r2SCAN with HSE06 band edges gives the point defect Ta_Zr in c-trizirconium tetranitride (Δμ from equilibrium with the host's decomposition products) an E_f(q = +1, EF = E_VBM) of -0.45 eV and an E_f(q = 0, EF = E_VBM) of 1.11 eV.

r2SCAN with HSE06 band edges predicts that the point defect Arᵢ in elemental silicon (defect formation energy minimized over growth conditions) has an E_f(q = 0, EF = E_VBM) of 6.64 eV.

r2SCAN with HSE06 band edges predicts that the point defect V_Ca in Ca₂HfO₄ in Pbam (defect formation energy minimized over growth conditions) has an E_f(q = +2, EF = E_VBM) of 3.10 eV, an E_f(q = +1, EF = E_VBM) of 3.67 eV, an E_f(q = -1, EF = E_VBM) of 4.85 eV and an E_f(q = -2, EF = E_VBM) of 6.10 eV.

r2SCAN+rVV10 with HSE06 band edges gives the point defect Sr_Ag in Ag₂HgS₂SnTe₂ in C2 (defect formation energy minimized over growth conditions) an E_f(q = +1, EF = E_VBM) of 0.77 eV and an E_f(q = 0, EF = E_VBM) of 1.42 eV.

r2SCAN+rVV10 with HSE06 band edges gives the point defect Hᵢ in Cd₂SeTe in P4̄m2 (defect formation energy minimized over growth conditions) an E_f(q = +1, EF = E_VBM) of 0.76 eV and an E_f(q = -1, EF = E_VBM) of 3.17 eV.

r2SCAN+rVV10 with HSE06 band edges gives As on Se's site in InSiSe3 in P-31m (in the growth that favours it most) an E_f(q = +3, EF = E_VBM) of -0.79 eV, an E_f(q = +2, EF = E_VBM) of -0.02 eV, an E_f(q = +1, EF = E_VBM) of 0.40 eV, an E_f(q = 0, EF = E_VBM) of 1.13 eV and an E_f(q = -1, EF = E_VBM) of 1.94 eV.

r2SCAN with HSE06 band edges predicts that the point defect Sb_Ge in Cu₂GeS₄Sr in P3₂21 (defect formation energy minimized over growth conditions) has an E_f(q = +1, EF = E_VBM) of 0.38 eV, an E_f(q = 0, EF = E_VBM) of 1.55 eV and an E_f(q = -1, EF = E_VBM) of 2.91 eV.

r2SCAN with HSE06 band edges gives praseodymium on the aluminum site in rhombohedral Al4C3 (Wyckoff 6c, x = 0, y = 0, z = 0.29, in the chemical potential limit that most favors the defect) an E_f(q = +1, EF = E_VBM) of 2.62 eV, an E_f(q = 0, EF = E_VBM) of 3.00 eV, an E_f(q = -1, EF = E_VBM) of 5.34 eV and an E_f(q = -2, EF = E_VBM) of 8.08 eV.

r2SCAN+rVV10 with HSE06 band edges gives the point defect N_Se in Ga₇Se₁₀ in R32 (18f position, fractional coordinates 0.06, 0.86, 0.13, synthesis conditions most favouring the defect) an E_f(q = +1, EF = E_VBM) of 1.53 eV, an E_f(q = 0, EF = E_VBM) of 2.11 eV and an E_f(q = -1, EF = E_VBM) of 2.73 eV.

r2SCAN with HSE06 band edges predicts that the point defect C_N in cubic trihafnium tetranitride (Δμ from equilibrium with the host's decomposition products) has an E_f(q = +1, EF = E_VBM) of 3.66 eV, an E_f(q = 0, EF = E_VBM) of 4.77 eV and an E_f(q = -1, EF = E_VBM) of 4.80 eV.

r2SCAN+rVV10 with HSE06 band edges gives the point defect Hᵢ in barium diselenide in C2/c (defect formation energy minimized over growth conditions) an E_f(q = +1, EF = E_VBM) of 0.70 eV, an E_f(q = 0, EF = E_VBM) of 1.61 eV and an E_f(q = -1, EF = E_VBM) of 2.20 eV.

r2SCAN with HSE06 band edges predicts that the point defect V_Fe in FeP₄Si₄ in P1 (defect formation energy minimized over growth conditions) has an E_f(q = 0, EF = E_VBM) of 2.85 eV, an E_f(q = -1, EF = E_VBM) of 4.29 eV and an E_f(q = -2, EF = E_VBM) of 6.03 eV.